DFT results

r2SCAN+U gives La2FeAlO6 (space group R-3) an atomic volume of 12 Å³ per atom.